DFT results

ωB97X-D3(BJ) gives the gas-phase reaction HfCp2Cl2 + Si(NH2)4 → Hf(NH2)Cp2Cl + SiCl(NH2)3 (second reactant: a molecular model of an amino group; surface modeled: silicon nitride) a S(products) − S(reactants) at 298 K and 1 bar of 25.3 J/(mol K) and a ΔZPVE from reactants to products of -3.4 kJ/mol.
ωB97X-D3(BJ) predicts that the gas-phase oxidative addition TaHCp2 + N2H4 → TaH(NH2)2Cp2 has a S(products) − S(reactants) at 298 K and 1 bar of -182.0 J/(mol K) and a ΔZPVE from reactants to products of 7.0 kJ/mol.
ωB97X-D3(BJ) gives the gas-phase reaction SiH2Cl2 + PH3 → PH2SiH2Cl + HCl a S(products) − S(reactants) at 298 K and 1 bar of 1.1 J/(mol K) and a ΔZPVE from reactants to products of -3.0 kJ/mol.
ωB97X-D3(BJ) predicts that the gas-phase ligand exchange via proton transfer SnCl4 + CH3CH(CH3)OH → Sn(CH3CH(CH3)O)Cl3 + HCl has a S(products) − S(reactants) at 298 K and 1 bar of -15.3 J/(mol K) and a ΔZPVE from reactants to products of -10.9 kJ/mol.
PBE0-D3(BJ) gives the gas-phase reaction YCp2Br → YCp2 + Br (remark: not checked against measurements) a reaction entropy at a temperature of 298 K and a pressure of 1 bar of 127 J/(mol K).
ωB97X-D3(BJ) gives gas-phase HF activation by Ni(CO)3 through oxidative addition to yield NiHF(CO)3 (remark: the path may end in a higher isomer of the product) a S(products) − S(reactants) at 298 K and 1 bar of -127.7 J/(mol K) and a ΔZPVE from reactants to products of 1.1 kJ/mol.
ωB97X-D3(BJ) gives ligand exchange between YCl3 and SiH3N(CH3)2 to give Y(N(CH3)2)Cl2 and SiH3Cl in the gas phase a S(products) − S(reactants) at 298 K and 1 bar of -6.4 J/(mol K) and a ΔZPVE from reactants to products of -2.4 kJ/mol.
ωB97X-D3(BJ) predicts that the bimolecular gas-phase exchange WH2(CH3)4 + SiH4 → WH3(CH3)3 + SiH3CH3 has a S(products) − S(reactants) at 298 K and 1 bar of 8.9 J/(mol K) and a ΔZPVE from reactants to products of 2.5 kJ/mol.
ωB97X-D3(BJ) (ωB97X-V for some structures) predicts that the gas-phase oxidative addition Ru(cymene) + HBr → RuH(cymene)Br (cymene: p-cymene) has a S(products) − S(reactants) at 298 K and 1 bar of -161.0 J/(mol K) and a ΔZPVE from reactants to products of 14.5 kJ/mol.
ωB97X-D3(BJ) predicts that the bimolecular gas-phase exchange SiHF3 + BH3 → SiH2F2 + BH2F has a S(products) − S(reactants) at 298 K and 1 bar of 18.7 J/(mol K) and a ΔZPVE from reactants to products of 3.6 kJ/mol.
ωB97X-D3(BJ) predicts that the gas-phase abstraction by O from the nickel complex Ni(tmeda)Cl2, yielding Ni(CH3N(CH3)CH2CHN(CH3)CH3)Cl2 and OH (tmeda: tetramethylethylenediamine) (remark: spin-contaminated) has a S(products) − S(reactants) at 298 K and 1 bar of 40.8 J/(mol K) and a ΔZPVE from reactants to products of -14.4 kJ/mol.
ωB97X-D3(BJ) predicts that the gas-phase abstraction Ti(N(CH3)2)2Cl2 + Cl → Ti(CH3NCH2)(N(CH3)2)Cl2 + HCl has a S(products) − S(reactants) at 298 K and 1 bar of 30.5 J/(mol K) and a ΔZPVE from reactants to products of -13.3 kJ/mol.
ωB97X-D3(BJ) gives the gas-phase abstraction pathway from NbI5 + SiCl3 to NbI4 + SiCl3I a S(products) − S(reactants) at 298 K and 1 bar of -6.3 J/(mol K) and a ΔZPVE from reactants to products of 2.3 kJ/mol.
ωB97X-D3(BJ) predicts that the bimolecular gas-phase exchange GaH2F + AlH3 → GaH3 + AlH2F has a S(products) − S(reactants) at 298 K and 1 bar of -1.0 J/(mol K) and a ΔZPVE from reactants to products of 1.3 kJ/mol.
ωB97X-D3(BJ) predicts that the gas-phase abstraction Al(CH3CH(CH3)O)(CH3)2 + O → Al(CH3C(CH3)O)(CH3)2 + OH has a S(products) − S(reactants) at 298 K and 1 bar of 28.6 J/(mol K) and a ΔZPVE from reactants to products of -14.6 kJ/mol.
ωB97X-D3(BJ) predicts that the gas-phase silylation Ni(dmap)2 + SiH2Cl2 → Ni(SiHCl2)(dmap) + Hdmap (Hdmap: 1-dimethylamino-2-propanol, dmap: 1-dimethylamino-2-propoxide) (remark: a ground state's spin is unsure) has a S(products) − S(reactants) at 298 K and 1 bar of 69.2 J/(mol K) and a ΔZPVE from reactants to products of 1.5 kJ/mol.
ωB97X-D3(BJ) predicts that the gas-phase silylation Zn(C2H5)2 + Si2Cl6 → Zn(SiCl3)(C2H5) + SiCl3CH2CH3 has a S(products) − S(reactants) at 298 K and 1 bar of 14.9 J/(mol K) and a ΔZPVE from reactants to products of 3.3 kJ/mol.
ωB97X-D3(BJ) predicts that the gas-phase ligand exchange InF3 + SiH3N(CH3)2 → In(N(CH3)2)F2 + SiH3F has a S(products) − S(reactants) at 298 K and 1 bar of -4.8 J/(mol K).
ωB97X-D3(BJ) predicts that the gas-phase reaction In(NH2)F2 + NH3 → In(NH2)2F + HF has a S(products) − S(reactants) at 298 K and 1 bar of -6.4 J/(mol K) and a ΔZPVE from reactants to products of -4.6 kJ/mol.
ωB97X-D3(BJ) gives the gas-phase ligand exchange AlH2Cl + SiH4 → AlH3 + SiH3Cl a S(products) − S(reactants) at 298 K and 1 bar of 0.3 J/(mol K) and a ΔZPVE from reactants to products of -2.6 kJ/mol.
ωB97X-D3(BJ) predicts that the gas-phase oxidative addition Ru(Me-amd)2(CO) + CH3CH2I → Ru(Me-amd)2(C2H5)I(CO) (Me-amd: N,N'-dimethylacetamidinate) (remark: the path may end in a higher isomer of the product) has a S(products) − S(reactants) at 298 K and 1 bar of -213.3 J/(mol K) and a ΔZPVE from reactants to products of 11.6 kJ/mol.
ωB97X-D3(BJ) predicts that the gas-phase abstraction pathway from IrCl(CO)3 + SiH3 to Ir(CO)3 + SiH3Cl has a S(products) − S(reactants) at 298 K and 1 bar of 8.4 J/(mol K) and a ΔZPVE from reactants to products of 6.2 kJ/mol.
ωB97X-D3(BJ) predicts that the bimolecular gas-phase exchange SiH3Br + AlH3 → SiH4 + AlH2Br has a S(products) − S(reactants) at 298 K and 1 bar of -0.5 J/(mol K) and a ΔZPVE from reactants to products of 3.0 kJ/mol.
ωB97X-D3(BJ) predicts that the gas-phase reaction MoH2Cp2 + Si(NH2)(OSiH3)3 → MoH(NH2)Cp2 + SiH(OSiH3)3 (second reactant: a molecular model of an amino group on oxide; surface modeled: silicon oxynitride) has a S(products) − S(reactants) at 298 K and 1 bar of -7.9 J/(mol K) and a ΔZPVE from reactants to products of 3.3 kJ/mol.
ωB97X-D3(BJ) predicts that the bimolecular gas-phase exchange RhF6 + BCl3 → RhClF5 + BCl2F has a S(products) − S(reactants) at 298 K and 1 bar of 37.3 J/(mol K) and a ΔZPVE from reactants to products of -1.9 kJ/mol.
ωB97X-D3(BJ) predicts that the gas-phase reaction Ti(CH3)Cl3 + N2H4 → Ti(NH2NH)(CH3)Cl2 + HCl has a S(products) − S(reactants) at 298 K and 1 bar of -9.3 J/(mol K) and a ΔZPVE from reactants to products of -12.2 kJ/mol.
ωB97X-D3(BJ) gives the gas-phase protolysis Ni(acac)2 + (CH3)3CNH2 → Ni((CH3)3CNH)(acac) + Hacac (Hacac: acetylacetone (enol), acac: acetylacetonate) (remark: a ground state's spin is unsure) a S(products) − S(reactants) at 298 K and 1 bar of 10.4 J/(mol K) and a ΔZPVE from reactants to products of -2.2 kJ/mol.
ωB97X-D3(BJ) predicts that the gas-phase ligand exchange Ti(CH3)Cl3 + Al(C2H5)3 → Ti(C2H5)Cl3 + Al(C2H5)2(CH3) has a S(products) − S(reactants) at 298 K and 1 bar of 20.4 J/(mol K) and a ΔZPVE from reactants to products of -0.3 kJ/mol.
ωB97X-D3(BJ) predicts that the gas-phase ligand exchange Pt(CH3)3Cp + GeH4 → PtH(CH3)2Cp + GeH3CH3 has a S(products) − S(reactants) at 298 K and 1 bar of 16.1 J/(mol K) and a ΔZPVE from reactants to products of 4.1 kJ/mol.
ωB97X-D3(BJ) gives the gas-phase abstraction TiCpCl3 + SiCl3 → TiCpCl2 + SiCl4 a S(products) − S(reactants) at 298 K and 1 bar of -17.9 J/(mol K) and a ΔZPVE from reactants to products of -0.3 kJ/mol.
ωB97X-D3(BJ) gives the gas-phase reaction MoO2(OH)Cl + H2O → MoO2(OH)2 + HCl a S(products) − S(reactants) at 298 K and 1 bar of -10.6 J/(mol K) and a ΔZPVE from reactants to products of -7.3 kJ/mol.
ωB97X-D3(BJ) gives the gas-phase ligand exchange Al(CH3)2Cl + Al(N(CH3)2)3 → Al(N(CH3)2)(CH3)Cl + Al(N(CH3)2)2(CH3) a S(products) − S(reactants) at 298 K and 1 bar of 11.7 J/(mol K) and a ΔZPVE from reactants to products of 2.1 kJ/mol.